tetragonal Ca2ZnSbN (P4/mmm)
functional: r2SCAN
elastic constant (C11): 128 GPa
elastic constant (C12): 18.8 GPa
elastic constant (C13): 52.4 GPa
elastic constant (C33): 138 GPa
elastic constant (C44): 62.2 GPa
elastic constant (C66): 41.0 GPa

orthorhombic YPd5P2 (Immm)
functional: r2SCAN
plasma frequency: 3.37 eV
rms Fermi velocity: 3.78 ×10⁵ m/s
resistivity times mean free path: 17.6 ×10⁻¹⁶ Ω m²
lowest plasma frequency: 3.02 eV
highest plasma frequency: 3.68 eV
resistivity times mean free path along best axis: 16.1 ×10⁻¹⁶ Ω m²

triclinic CsPdHBr6 (P-1)
functional: r²SCAN+rVV10
electrons per atom (filled shells, Br 4p): 5.3
band centre from the valence band top (filled shells, Br 4p): -1.85 eV

tetragonal Y2Sc2BiSb (I4mm)
functional: r²SCAN+rVV10
field gradient Vzz (Sc): -2.55 ×10²¹ V/m²
field gradient's asymmetry (Sc): 0.06
quadrupole coupling size (Sc): 13.5 MHz
highest NQR line (Sc): 2.90 MHz
field gradient Vzz (Bi): 6.78 ×10²¹ V/m²
field gradient's asymmetry (Bi): 0.00

tetragonal HfGeVO6 (P42nm)
functional: r²SCAN+U shifted to the HSE06 gap
onset of direct absorption at 1 per μm: 3.30 eV
calculated onset above band gap: 0.12 eV
onset of direct absorption at 10 per μm: 4.19 eV
direct absorption at 589 nm: 0.00 per μm
efficiency of an ideal solar cell 0.5 μm thick by direct absorption: 1.8 %

cubic La4O (Pm-3m)
functional: r²SCAN+rVV10
hydrostatic bulk modulus: 47.5 GPa

tetragonal Fe2CuGa (I4/mmm)
functional: r2SCAN
mean Bader charge (Fe): 0.16 e
mean Bader charge (Cu): -0.34 e
mean Bader charge (Ga): 0.02 e

Ti3IrS6 (R-3)
functional: r2SCAN
remark: metallic, and in good metals electrons carry most of the heat
bulk over shear modulus: 1.45
longitudinal sound speed: 5.99 km/s
transverse sound speed: 3.59 km/s
mean sound speed: 3.97 km/s
Debye temperature: 458 K
minimum lattice thermal conductivity: 1.1 W/(m K)

Pd12ZnAl3 (P4/mmm)
functional: r2SCAN
permittivity at 633 nm (ε1): -2.1
permittivity at 633 nm (ε2): 31

Tl2Cr2GeTe6 (C2/m)
functional: HSE06
calculated band gap: 0.00 eV

tetragonal Li2Ti2CoIrSi2 (P-4m2)
functional: r²SCAN shifted to the HSE06 gap
refractive index at long wavelengths: 4.08
electronic permittivity: 16.7
refractive index at 589 nm: 5.52
birefringence at long wavelengths: 0.026
birefringence at 589 nm: 0.050
onset of direct absorption at 1 per μm: 2.03 eV

CaLaRh4In2 (P-6m2)
functional: r2SCAN
mean Bader charge (Ca): 1.39 e
mean Bader charge (La): 1.41 e
mean Bader charge (Rh): -0.84 e
mean Bader charge (In): 0.29 e